Relaxed structures from a DFT study of interstitial H near the interface of Si3N4 on GaN(1-100)

They can include metastable forms and reference structures, such as a clean host or a free molecule. Learned potentials proposed many of the starting structures, and made any amorphous part.

A periodic cell (Ga80H19N150Si50, net moment 1 μB), relaxed in r2SCAN:
299
Lattice="12.7344 0 0 0 10.3688 0 -0.7444 -0.0573 24.4299" pbc="T T T"
Ga 4.687 2.424 0.437
Ga 7.794 2.59 0.441
Ga 10.947 2.443 0.521
N 4.559 4.469 0.518
N 1.423 9.608 0.609
Ga 1.466 2.53 0.658
N 10.831 4.46 0.749
N 1.287 4.577 0.692
N 7.702 4.606 0.688
N 10.845 9.69 0.688
Ga 1.272 7.691 0.905
Ga 10.837 7.728 0.931
Ga 4.554 7.753 0.925
N 4.739 9.692 0.851
Ga 7.719 7.717 0.957
N 7.775 9.655 0.974
N 9.344 1.952 1.536
Ga 12.541 10.338 1.517
N 3.101 1.934 1.594
N 12.546 1.923 1.554
N 6.258 1.994 1.567
Ga 2.948 5.136 1.557
Ga 3.031 10.343 1.629
Ga 9.361 0.015 1.734
Ga 6.114 5.128 1.655
Ga 9.282 5.137 1.737
Ga 12.442 5.145 1.695
N 2.912 7.087 1.745
Ga 6.226 0.06 1.784
N 6.105 7.063 1.831
N 9.283 7.076 1.877
N 12.415 7.103 1.85
Ga 12.525 2.543 3.434
Ga 3.028 2.558 3.436
Ga 6.192 2.564 3.442
Ga 9.348 2.555 3.437
N 2.978 4.521 3.433
N 12.529 9.723 3.42
N 6.151 4.507 3.484
N 9.31 4.495 3.547
N 12.497 4.495 3.517
N 2.975 9.704 3.466
Ga 2.925 7.749 3.555
Ga 6.145 7.769 3.605
Ga 9.317 7.755 3.644
Ga 12.475 7.767 3.619
N 6.176 9.719 3.579
N 9.36 9.715 3.551
Ga 4.576 5.221 4.304
N 1.408 1.942 4.371
N 4.604 1.921 4.403
N 7.767 1.933 4.408
N 10.941 1.928 4.391
Ga 1.368 5.154 4.402
Ga 7.726 5.158 4.449
Ga 4.554 10.336 4.426
Ga 10.966 10.349 4.423
Ga 1.375 10.357 4.378
Ga 10.912 5.145 4.46
N 1.354 7.106 4.483
N 4.528 7.134 4.481
N 7.713 7.103 4.524
N 10.903 7.098 4.535
Ga 7.77 10.355 4.468
H 3.521 4.138 5.771
Ga 1.383 2.554 6.243
N 4.414 4.465 6.178
N 1.37 9.71 6.228
Ga 4.617 2.432 6.274
Ga 7.764 2.553 6.264
Ga 10.937 2.55 6.256
N 1.391 4.522 6.269
N 7.692 4.506 6.284
N 10.901 4.5 6.295
Ga 7.722 7.746 6.335
Ga 10.9 7.741 6.345
Ga 1.343 7.759 6.3
Ga 4.529 7.761 6.311
N 4.544 9.713 6.269
N 7.755 9.695 6.283
N 10.951 9.697 6.264
N -0.195 1.921 7.192
N 2.983 1.93 7.192
N 6.187 1.922 7.229
N 9.35 1.92 7.198
Ga 9.31 5.138 7.228
Ga 12.5 5.136 7.202
N 2.939 7.148 7.238
N 6.105 7.099 7.239
N 9.297 7.088 7.247
N 12.504 7.09 7.223
Ga -0.2 10.336 7.194
Ga 2.941 10.338 7.186
Ga 6.16 10.329 7.174
Ga 9.356 10.334 7.177
Ga 2.87 5.241 7.326
Ga 6.197 5.18 7.274
Ga 2.979 2.578 9.045
N -0.218 4.487 9.039
Ga -0.252 7.727 9.049
N -0.185 9.682 9.029
N 2.953 9.723 9.023
N 6.147 9.716 8.983
N 9.34 9.676 8.987
Ga -0.197 2.535 9.056
Ga 9.344 2.547 9.056
Ga 6.164 2.578 9.086
N 2.973 4.532 9.092
N 6.121 4.526 9.063
N 9.28 4.496 9.065
Ga 9.278 7.724 9.081
Ga 2.942 7.781 9.075
Ga 6.122 7.768 9.088
Ga 4.563 0.036 9.88
Ga 7.756 -0.022 9.88
N 10.882 7.044 9.941
Ga 10.931 10.288 9.915
N 1.415 1.913 9.999
N 7.761 1.941 10.008
N 10.945 1.873 9.975
N 4.553 1.994 10.019
Ga 1.352 5.136 9.995
Ga 10.9 5.093 9.955
Ga 4.566 5.183 10.045
N 1.343 7.094 9.954
N 4.525 7.129 9.991
N 7.684 7.1 10.04
Ga 1.385 10.329 10.005
Ga 7.708 5.152 10.057
N 7.753 9.682 11.646
N 4.61 9.782 11.649
N 10.943 9.584 11.694
Ga 1.455 2.524 11.846
Ga 10.971 2.455 11.832
N 10.894 4.398 11.757
N 1.396 4.47 11.805
Ga 10.825 7.644 11.764
Ga 1.286 7.74 11.759
Ga 4.482 7.827 11.795
Ga 7.799 2.595 11.872
Ga 4.56 2.675 11.887
N 7.651 4.547 11.911
N 4.604 4.622 11.899
Ga 7.645 7.76 11.903
N 1.426 9.695 11.863
Ga 6.222 0.052 12.551
N -0.311 6.963 12.638
Ga 9.356 10.145 12.627
N 6.171 1.973 12.659
Ga -0.248 4.963 12.72
N 2.848 7.107 12.709
Ga 3.132 -0.029 12.774
N 9.381 1.732 12.798
N -0.1 1.849 12.758
Ga 9.328 4.96 12.793
Ga 2.934 5.174 12.778
N 9.265 6.942 12.773
Ga -0.237 10.246 12.76
N 5.996 7.375 12.944
N 3.03 1.931 12.987
Ga 6.118 5.306 13.056
H 6.163 2.148 13.667
H 11.956 9.89 14.146
Si 2.665 7.99 14.234
N 3.837 9.175 14.152
N 8.959 9.204 14.215
Si -0.303 7.424 14.304
N 9.294 3.885 14.376
N -0.319 4.04 14.355
N 3.16 4.352 14.426
Si 5.45 8.564 14.367
N 6.364 9.981 14.379
Si 9.578 2.194 14.516
Si -0.109 2.38 14.466
Si 9.275 7.547 14.45
N 1.052 8.455 14.618
Si 2.908 2.665 14.655
N 6.02 5.001 15.001
N 10.879 7.519 14.972
N 11.163 1.778 15.136
Si 7.871 10.049 15.192
N 1.398 2.148 15.4
N 0.287 6.285 15.417
Si 4.474 4.425 15.529
N 8.424 6.328 15.499
H 11.166 0.859 15.564
N 8.576 1.236 15.632
N 2.874 7.147 15.689
N 4.274 2.653 15.804
N 5.571 7.579 15.759
Si 9.178 4.688 15.86
Si -0.361 4.824 15.852
Si 6.764 6.315 16.04
H 10.934 7.297 15.96
Si 1.272 7.44 16.094
H 7.325 3.522 16.456
N 10.777 4.854 16.516
N 7.682 9.051 16.552
Si 4.19 7.116 16.692
H 6.705 8.818 16.701
N 2.23 0.108 16.889
N 8.249 3.567 16.887
N 4.259 5.373 16.99
Si 1.618 1.755 17.141
H 1.59 4.866 17.11
N 0.647 4.508 17.234
Si 8.648 1.891 17.301
Si 4.426 2.238 17.467
N 0.795 8.017 17.569
H 9.906 9.77 17.57
Si 1.039 9.719 17.844
N 6.614 6.258 17.898
Si 8.534 9.47 17.949
N 12.045 9.95 17.934
N 4.787 0.596 18.021
N 2.851 2.518 18.139
Si 10.863 5.348 18.124
N 3.842 8.099 18.079
Si 3.431 9.843 18.096
N 5.625 3.29 18.23
Si 5.372 5.091 18.249
N 7.743 0.671 18.31
N 0.236 2.005 18.27
N 10.103 2.121 18.274
N 10.902 7.042 18.299
Si 12.081 8.214 18.467
Si 11.501 1.05 18.702
Si 0.372 3.707 18.724
H 2.324 6.202 18.862
Si 6.211 0.274 19.025
N 9.333 5.137 18.975
N 8.462 8.081 18.964
N 11.579 4.23 19.241
N 2.087 9.852 19.232
Si 6.861 7.509 19.274
Si 9.966 3.524 19.409
Si 9.537 6.845 19.39
Si 3.417 7.001 19.411
N 6.042 9.004 19.407
N 4.757 5.851 19.703
Si 5.804 2.773 19.899
Si 2.765 2.887 19.859
N 1.574 4.171 19.912
H 7.518 4.355 19.881
N -0.146 8.362 20.076
H 5.325 8.929 20.125
N 11.041 0.45 20.355
N 6.018 1.176 20.502
N 4.321 3.266 20.498
Si 1.483 8.933 20.513
N 6.969 3.841 20.575
N 2.825 7.839 20.811
N 9.458 2.832 20.928
N 2.121 1.816 21.005
H 12.073 3.359 20.957
N 9.982 6.889 21.007
N 6.884 7.216 20.998
Si 4.777 4.8 21.107
H 10.693 6.182 21.213
Si 11.871 9.502 21.164
H 7.032 6.259 21.282
H 2.785 1.155 21.387
Si 10.623 1.705 21.548
N -0.631 2.528 21.536
Si 1.745 4.983 21.461
N 0.692 9.786 21.8
Si 8.031 3.235 21.869
N 3.347 5.208 21.873
Si 0.958 2.323 22.149
Si 5.89 1.011 22.288
N 1.156 6.396 22.352
Si 9.784 7.827 22.386
Si 6.937 8.265 22.434
H 11.556 3.898 22.471
Si 2.617 7.458 22.501
N 10.983 9.055 22.534
N 8.514 9.033 22.634
N 1.206 3.922 22.658
N 5.581 4.849 22.678
N 5.74 9.585 22.659
N 8.449 4.608 22.846
N 7.123 2.103 22.895
N 11.445 4.846 22.852
N 2.684 9.186 23.105
N 10.143 1.32 23.188
N 4.43 1.257 23.292
Si 0.322 5.202 23.421
Si 4.072 5.294 23.422
Si 9.834 10.021 23.381
Si 1.21 10.081 23.378
Si 6.995 5.335 23.514
Si 4.184 9.923 23.523
N 1.019 1.391 23.56
Si 9.95 5.158 23.576
N 6.894 7.032 23.643
N 9.891 6.821 23.733
N 3.743 6.927 23.674
H 0.006 6.804 24.088
H 6.978 9.858 24.418

A periodic cell (Ga80H19N150Si50, charge -1), relaxed in r2SCAN:
299
Lattice="12.7344 0 0 0 10.3688 0 -0.7444 -0.0573 24.4299" pbc="T T T"
H 7.702 9.926 0.003
Ga 4.69 2.422 0.475
Ga 10.939 2.439 0.524
Ga 7.77 2.586 0.474
N 4.546 4.468 0.519
N 1.414 9.601 0.608
Ga 1.454 2.525 0.656
N 1.282 4.571 0.697
N 7.689 4.605 0.692
N 10.838 9.686 0.687
N 10.821 4.457 0.751
Ga 1.269 7.683 0.916
Ga 10.826 7.723 0.937
Ga 4.548 7.754 0.932
N 4.733 9.696 0.859
Ga 7.706 7.721 0.967
N 7.76 9.659 0.986
N 9.346 1.944 1.524
Ga 12.533 10.331 1.524
N 3.076 1.926 1.581
N 12.536 1.916 1.554
N 6.247 2.005 1.605
Ga 2.946 5.123 1.583
Ga 3.024 10.336 1.641
Ga 9.351 0.008 1.742
Ga 6.096 5.132 1.671
Ga 9.266 5.127 1.749
Ga 12.435 5.138 1.702
N 2.906 7.075 1.745
Ga 6.214 0.073 1.818
N 6.097 7.07 1.825
N 9.274 7.066 1.874
N 12.407 7.098 1.85
Ga 3 2.542 3.435
Ga 9.35 2.538 3.434
Ga 12.515 2.538 3.441
N 2.962 4.503 3.443
N 12.521 9.711 3.42
N 6.117 4.542 3.471
N 12.483 4.489 3.516
N 2.954 9.67 3.461
N 9.369 9.683 3.544
Ga 6.173 2.587 3.575
N 9.297 4.483 3.553
Ga 2.926 7.718 3.567
Ga 6.123 7.735 3.618
Ga 9.309 7.733 3.649
Ga 12.471 7.755 3.626
N 6.162 9.689 3.589
N 1.381 1.927 4.366
N 4.514 1.854 4.362
N 7.826 1.857 4.36
N 10.943 1.921 4.391
Ga 1.367 5.132 4.411
Ga 4.536 5.146 4.44
Ga 1.371 10.345 4.379
Ga 4.534 10.311 4.437
Ga 10.958 10.344 4.423
Ga 7.699 5.142 4.476
Ga 10.9 5.133 4.469
N 1.343 7.09 4.486
N 4.513 7.102 4.492
N 7.709 7.096 4.528
N 10.899 7.088 4.539
Ga 7.771 10.317 4.467
H 6.162 3.195 5.361
Ga 1.403 2.556 6.236
Ga 4.687 2.598 6.201
Ga 7.628 2.597 6.209
N 1.374 9.708 6.228
Ga 10.909 2.55 6.26
N 1.37 4.51 6.259
N 10.915 4.501 6.303
N 4.509 4.567 6.3
N 7.763 4.565 6.327
Ga 4.532 7.737 6.322
Ga 7.72 7.733 6.347
Ga 10.903 7.749 6.347
Ga 1.359 7.751 6.304
N 4.541 9.685 6.272
N 7.748 9.681 6.288
N 10.946 9.705 6.266
Ga 2.962 0 7.167
Ga 9.334 -0.01 7.165
N -0.201 1.923 7.184
N 3.004 1.949 7.165
N 9.306 1.937 7.175
Ga -0.218 5.135 7.193
Ga 2.943 5.164 7.216
Ga 6.134 5.154 7.217
Ga 9.329 5.154 7.241
N 2.933 7.118 7.231
N 12.506 7.094 7.221
Ga -0.197 10.341 7.184
Ga 6.145 10.322 7.184
N 6.151 1.866 7.316
N 6.121 7.11 7.253
N 9.316 7.107 7.257
Ga -0.195 2.538 9.04
Ga 2.991 2.581 9.009
Ga 9.328 2.55 9.027
N -0.213 4.491 9.036
Ga -0.245 7.729 9.041
Ga 2.948 7.765 9.044
N -0.185 9.684 9.024
N 2.958 9.72 9.009
N 6.148 9.696 9.002
N 9.339 9.689 8.984
Ga 6.159 2.576 9.095
N 2.975 4.531 9.063
N 6.141 4.526 9.069
N 9.296 4.5 9.079
Ga 9.283 7.736 9.079
Ga 6.128 7.755 9.081
Ga 4.565 0.034 9.872
Ga 7.751 -0.017 9.875
N 1.347 7.095 9.948
N 10.889 7.05 9.942
Ga 10.931 10.296 9.902
N 1.417 1.914 9.985
N 7.768 1.944 10.023
N 10.942 1.88 9.963
N 4.539 1.991 10.034
Ga 1.374 5.134 9.963
Ga 7.707 5.149 10.04
Ga 10.909 5.096 9.951
Ga 4.571 5.169 10.012
N 4.524 7.121 9.986
N 7.695 7.1 10.044
Ga 1.396 10.33 9.985
N 7.758 9.684 11.647
N 4.611 9.779 11.648
Ga 1.294 7.74 11.746
N 10.945 9.591 11.688
Ga 1.457 2.527 11.825
Ga 10.97 2.46 11.815
N 10.9 4.403 11.758
N 1.402 4.472 11.79
Ga 10.831 7.649 11.758
Ga 4.486 7.821 11.777
Ga 7.799 2.599 11.867
Ga 4.56 2.674 11.877
N 4.605 4.622 11.89
N 7.657 4.552 11.913
Ga 7.648 7.76 11.892
N 1.43 9.697 11.854
Ga 6.223 0.053 12.543
N -0.305 6.965 12.634
Ga 9.358 10.149 12.62
N -0.098 1.855 12.748
N 6.171 1.974 12.659
Ga -0.238 4.964 12.708
N 2.851 7.108 12.707
Ga -0.232 10.252 12.744
Ga 3.134 -0.03 12.765
N 9.385 1.737 12.796
Ga 9.331 4.964 12.786
Ga 2.94 5.173 12.764
N 9.27 6.948 12.771
N 5.997 7.374 12.939
N 3.028 1.932 12.984
Ga 6.119 5.301 13.04
H 6.161 2.147 13.667
H 11.97 9.898 14.136
Si 2.668 7.991 14.228
N 3.838 9.178 14.153
N 8.97 9.211 14.217
Si -0.299 7.424 14.299
N 9.298 3.888 14.373
N -0.315 4.045 14.351
N 3.159 4.355 14.42
Si 9.28 7.552 14.444
Si 5.451 8.562 14.356
N 6.369 9.978 14.373
Si 9.582 2.197 14.51
Si -0.107 2.384 14.455
Si 2.907 2.666 14.646
N 1.054 8.456 14.617
N 6.019 5.003 14.994
N 10.883 7.519 14.968
N 11.167 1.782 15.132
Si 7.873 10.051 15.187
N 1.397 2.15 15.396
N 0.288 6.287 15.418
Si 4.473 4.428 15.523
N 8.424 6.332 15.497
H 11.171 0.86 15.552
N 8.577 1.24 15.63
N 2.875 7.15 15.688
N 4.271 2.656 15.803
Si -0.361 4.826 15.848
N 5.572 7.581 15.755
Si 9.178 4.691 15.855
Si 6.761 6.315 16.033
H 10.937 7.298 15.955
Si 1.273 7.444 16.091
H 7.324 3.526 16.452
N 10.776 4.857 16.514
N 7.683 9.056 16.55
Si 4.191 7.119 16.69
H 6.707 8.814 16.691
N 2.227 0.112 16.891
N 8.248 3.572 16.884
N 4.259 5.375 16.987
Si 1.615 1.759 17.138
H 1.587 4.867 17.11
N 0.645 4.507 17.233
Si 8.646 1.894 17.298
Si 4.422 2.243 17.467
N 0.792 8.02 17.566
H 9.902 9.774 17.576
Si 1.037 9.722 17.845
N 6.609 6.261 17.897
Si 8.529 9.474 17.95
N 12.043 9.952 17.933
N 4.783 0.6 18.022
N 2.847 2.521 18.139
Si 10.857 5.35 18.121
N 3.84 8.101 18.079
Si 3.428 9.845 18.097
N 5.621 3.292 18.232
Si 5.369 5.093 18.249
N 7.738 0.675 18.309
N 0.232 2.007 18.269
N 10.099 2.124 18.275
N 10.897 7.045 18.296
Si 12.079 8.216 18.464
Si 11.498 1.051 18.703
Si 0.368 3.709 18.725
H 2.322 6.205 18.858
Si 6.207 0.279 19.028
N 9.329 5.14 18.974
N 8.458 8.084 18.964
N 11.574 4.233 19.238
N 2.084 9.851 19.232
Si 6.857 7.512 19.277
Si 9.961 3.527 19.412
Si 9.534 6.848 19.39
Si 3.414 7.003 19.413
N 6.038 9.009 19.407
N 4.752 5.851 19.705
Si 5.799 2.775 19.902
Si 2.759 2.89 19.861
N 1.568 4.175 19.912
H 7.513 4.357 19.89
N -0.15 8.362 20.072
H 5.334 8.936 20.138
N 11.037 0.447 20.353
N 6.011 1.178 20.506
N 4.316 3.269 20.497
Si 1.48 8.932 20.515
N 6.964 3.84 20.58
N 2.82 7.838 20.812
N 9.45 2.833 20.929
N 2.118 1.818 21.009
H 12.06 3.376 20.963
N 9.977 6.891 21.007
N 6.878 7.221 21
Si 4.769 4.801 21.114
H 10.683 6.179 21.216
Si 11.866 9.499 21.164
H 7.008 6.262 21.288
H 2.792 1.177 21.408
Si 10.618 1.705 21.546
N -0.637 2.529 21.517
Si 1.737 4.985 21.466
N 0.687 9.78 21.801
Si 8.023 3.235 21.879
N 3.338 5.204 21.878
Si 0.945 2.324 22.146
Si 5.882 1.014 22.3
N 1.151 6.398 22.356
Si 9.778 7.826 22.389
Si 6.931 8.267 22.443
H 11.547 3.898 22.479
Si 2.611 7.463 22.507
N 10.977 9.054 22.532
N 8.509 9.034 22.634
N 1.191 3.923 22.657
N 5.573 4.854 22.681
N 5.733 9.588 22.665
N 8.442 4.611 22.847
N 7.115 2.105 22.904
N 11.437 4.846 22.855
N 2.679 9.191 23.105
N 10.143 1.319 23.183
N 4.423 1.262 23.3
Si 0.314 5.204 23.432
Si 4.062 5.292 23.431
Si 9.831 10.021 23.385
Si 1.2 10.08 23.381
Si 6.987 5.334 23.524
Si 4.178 9.929 23.538
N 0.99 1.387 23.552
Si 9.941 5.157 23.584
N 6.891 7.033 23.647
N 9.887 6.821 23.734
N 3.738 6.929 23.675
H -0.005 6.79 24.098

A periodic cell (Ga80H19N150Si50, net moment 1 μB), relaxed in r2SCAN:
299
Lattice="12.7344 0 0 0 10.3688 0 -0.7444 -0.0573 24.4299" pbc="T T T"
Ga 4.687 2.422 0.436
Ga 7.785 2.59 0.444
Ga 10.936 2.441 0.513
N 4.557 4.466 0.523
N 1.421 9.601 0.606
Ga 1.463 2.527 0.654
N 10.822 4.456 0.748
N 1.288 4.571 0.693
N 7.689 4.604 0.698
N 10.835 9.686 0.679
N 4.74 9.687 0.845
Ga 1.271 7.682 0.905
Ga 4.555 7.747 0.924
Ga 10.829 7.723 0.926
Ga 7.711 7.713 0.959
N 7.768 9.651 0.972
N 9.338 1.949 1.535
N 12.537 1.92 1.545
Ga 12.53 10.335 1.491
N 3.098 1.931 1.588
N 6.252 1.989 1.571
Ga 2.953 5.127 1.562
Ga 3.037 10.34 1.614
Ga 9.353 0.012 1.729
Ga 6.101 5.124 1.684
Ga 9.274 5.135 1.74
Ga 12.435 5.135 1.686
N 2.911 7.076 1.742
Ga 6.222 0.054 1.788
N 6.102 7.061 1.835
N 12.409 7.091 1.842
N 9.278 7.074 1.875
Ga 12.508 2.539 3.42
Ga 3.033 2.56 3.431
Ga 6.184 2.57 3.447
Ga 9.333 2.554 3.436
N 2.964 4.514 3.441
N 3.002 9.682 3.447
N 12.497 9.703 3.394
N 6.125 4.507 3.51
N 9.304 4.493 3.549
N 12.495 4.491 3.517
N 9.352 9.713 3.547
Ga 2.955 7.728 3.552
Ga 6.131 7.75 3.615
Ga 9.304 7.752 3.643
Ga 12.455 7.754 3.607
N 6.169 9.713 3.581
N 1.398 1.873 4.306
Ga 1.373 10.267 4.285
N 4.589 1.935 4.409
N 7.76 1.932 4.409
N 10.936 1.93 4.391
Ga 1.37 5.191 4.351
Ga 4.536 5.152 4.43
Ga 4.56 10.354 4.433
Ga 10.952 10.351 4.415
Ga 10.904 5.139 4.461
Ga 7.714 5.155 4.461
N 1.351 7.143 4.474
N 4.526 7.102 4.493
N 7.709 7.104 4.53
N 10.894 7.091 4.534
Ga 7.762 10.354 4.468
Ga 1.38 1.916 6.206
N 1.374 9.782 6.224
Ga 4.576 2.578 6.256
Ga 7.748 2.569 6.266
Ga 10.927 2.56 6.253
N 4.547 4.53 6.28
N 7.722 4.514 6.291
N 10.915 4.511 6.303
N 1.384 4.795 6.275
Ga 10.879 7.743 6.338
Ga 1.362 7.77 6.304
Ga 4.567 7.759 6.31
Ga 7.72 7.751 6.344
N 4.572 9.704 6.258
N 7.752 9.705 6.284
N 10.925 9.691 6.252
H 1.417 3.788 6.381
Ga 6.162 -0.004 7.171
N 3.001 1.893 7.201
N 6.155 1.949 7.211
N 9.344 1.93 7.196
N 12.501 1.873 7.207
Ga 9.302 5.141 7.233
Ga 3.029 5.244 7.248
Ga 6.147 5.16 7.229
Ga 12.46 5.213 7.236
N 2.963 7.18 7.235
N 12.497 7.153 7.231
Ga 3.018 10.277 7.221
Ga 9.341 10.346 7.18
Ga 12.472 10.263 7.232
N 6.13 7.112 7.252
N 9.3 7.092 7.254
Ga 2.98 2.593 9.042
N -0.212 4.494 9.033
N 2.963 9.711 9.047
N 6.151 9.729 8.98
N 9.345 9.684 8.989
Ga -0.192 2.541 9.06
Ga 6.165 2.598 9.071
Ga 9.342 2.556 9.055
N 2.987 4.544 9.054
N 6.147 4.539 9.068
N 9.291 4.502 9.07
Ga -0.249 7.731 9.075
Ga 9.282 7.729 9.085
Ga 2.956 7.765 9.08
Ga 6.134 7.773 9.082
N -0.186 9.677 9.061
Ga 4.578 0.046 9.889
Ga 7.755 -0.014 9.882
N 10.885 7.045 9.95
Ga 10.923 10.298 9.93
N 1.418 1.918 9.995
N 7.76 1.947 10.004
N 10.948 1.882 9.976
N 4.553 2.003 10.014
Ga 1.378 5.137 9.971
Ga 10.902 5.094 9.964
Ga 4.586 5.178 10.033
N 1.351 7.093 9.956
N 4.539 7.128 9.994
N 7.693 7.11 10.047
Ga 1.395 10.334 10.014
Ga 7.709 5.16 10.052
N 7.758 9.689 11.648
N 10.945 9.588 11.704
N 4.618 9.786 11.655
Ga 1.461 2.529 11.846
Ga 10.974 2.46 11.836
N 10.901 4.401 11.762
N 1.406 4.473 11.79
Ga 10.827 7.646 11.772
Ga 1.294 7.74 11.762
Ga 4.492 7.828 11.793
Ga 7.801 2.602 11.866
Ga 4.565 2.68 11.882
N 4.611 4.626 11.895
N 7.659 4.554 11.913
Ga 7.65 7.765 11.905
N 1.432 9.697 11.867
Ga 6.228 0.058 12.556
N -0.305 6.965 12.639
Ga 9.357 10.15 12.633
N 6.175 1.978 12.658
Ga -0.236 4.966 12.715
N 2.856 7.109 12.71
Ga 3.14 -0.027 12.778
N 9.383 1.738 12.798
N -0.095 1.852 12.756
Ga 9.332 4.964 12.796
Ga 2.943 5.176 12.772
N 9.27 6.946 12.778
Ga -0.231 10.249 12.764
N 6.003 7.378 12.947
N 3.035 1.933 12.986
Ga 6.125 5.307 13.053
H 6.167 2.159 13.665
Si 2.672 7.991 14.234
N 3.842 9.177 14.155
N 8.963 9.207 14.22
H 11.966 9.896 14.152
Si -0.297 7.425 14.305
N 9.298 3.887 14.377
N -0.311 4.043 14.352
N 3.164 4.354 14.423
Si 5.455 8.565 14.368
N 6.369 9.984 14.383
Si 9.581 2.197 14.517
Si -0.104 2.383 14.464
Si 9.28 7.55 14.454
N 1.058 8.455 14.618
Si 2.912 2.667 14.653
N 6.024 5.002 14.999
N 10.884 7.522 14.974
N 11.167 1.782 15.134
Si 7.874 10.051 15.195
N 1.402 2.149 15.398
N 0.292 6.286 15.417
Si 4.478 4.427 15.526
N 8.428 6.33 15.502
H 11.171 0.864 15.564
N 8.579 1.239 15.633
N 2.879 7.147 15.689
N 4.277 2.655 15.803
N 5.576 7.58 15.761
Si 9.181 4.689 15.861
Si -0.357 4.825 15.851
Si 6.767 6.315 16.04
H 10.941 7.3 15.961
Si 1.277 7.44 16.094
H 7.327 3.523 16.453
N 10.781 4.853 16.515
N 7.686 9.052 16.554
Si 4.195 7.116 16.693
H 6.709 8.817 16.701
N 2.232 0.108 16.889
N 8.25 3.569 16.887
N 4.263 5.373 16.989
Si 1.62 1.754 17.14
H 1.592 4.866 17.111
N 0.65 4.507 17.233
Si 8.649 1.892 17.301
Si 4.428 2.238 17.466
N 0.797 8.018 17.568
H 9.909 9.771 17.574
Si 1.041 9.719 17.844
N 6.614 6.258 17.9
N 12.047 9.95 17.931
N 4.788 0.596 18.021
Si 8.536 9.471 17.952
N 2.852 2.517 18.138
Si 10.866 5.347 18.122
N 3.844 8.098 18.08
Si 3.432 9.842 18.096
N 5.625 3.289 18.231
Si 5.373 5.09 18.25
N 7.744 0.672 18.311
N 0.237 2.004 18.268
N 10.104 2.122 18.273
N 10.902 7.042 18.295
Si 12.082 8.214 18.463
Si 11.502 1.05 18.7
Si 0.373 3.706 18.723
H 2.325 6.2 18.856
Si 6.212 0.274 19.024
N 9.335 5.136 18.971
N 8.464 8.082 18.966
N 11.581 4.229 19.241
N 2.088 9.849 19.232
Si 6.863 7.508 19.274
Si 9.966 3.525 19.408
Si 9.539 6.843 19.386
Si 3.416 6.997 19.409
N 6.044 9.004 19.407
N 4.753 5.846 19.704
Si 5.803 2.772 19.899
Si 2.764 2.884 19.859
N 1.574 4.169 19.912
H 7.515 4.355 19.884
N -0.148 8.36 20.072
H 5.33 8.93 20.128
N 11.04 0.448 20.351
N 6.019 1.175 20.502
N 4.319 3.262 20.499
Si 1.482 8.928 20.511
N 6.966 3.841 20.577
N 2.821 7.833 20.809
N 9.455 2.833 20.927
N 2.117 1.813 21.002
H 12.069 3.357 20.956
N 9.98 6.883 21.005
N 6.88 7.211 20.997
Si 4.774 4.796 21.11
H 10.691 6.175 21.211
Si 11.868 9.5 21.16
H 7.02 6.253 21.281
H 2.776 1.144 21.379
Si 10.619 1.703 21.544
N -0.636 2.526 21.535
Si 1.744 4.978 21.461
N 0.69 9.782 21.797
Si 8.027 3.233 21.871
N 3.345 5.204 21.877
Si 0.953 2.318 22.146
Si 5.888 1.008 22.287
N 1.154 6.391 22.352
Si 9.782 7.822 22.381
Si 6.933 8.26 22.432
H 11.554 3.892 22.473
Si 2.615 7.452 22.499
N 10.978 9.053 22.529
N 8.509 9.027 22.628
N 1.203 3.917 22.657
N 5.577 4.843 22.682
N 5.737 9.582 22.656
N 7.12 2.101 22.896
N 8.443 4.604 22.852
N 11.442 4.84 22.855
N 2.683 9.182 23.101
N 10.136 1.316 23.182
N 4.429 1.253 23.29
Si 0.32 5.197 23.422
Si 4.07 5.29 23.427
Si 9.825 10.017 23.373
Si 1.208 10.076 23.373
Si 6.988 5.331 23.521
Si 4.184 9.919 23.519
N 1.013 1.384 23.557
Si 9.945 5.155 23.576
N 6.889 7.028 23.644
N 9.887 6.818 23.729
N 3.742 6.923 23.673
H 0.004 6.797 24.087
H 6.967 9.854 24.417
